Rb₂KCu₃Bi₂ (R3̄m, rhombohedral) by HSE => calculated minimum direct energy gap 1.824 eV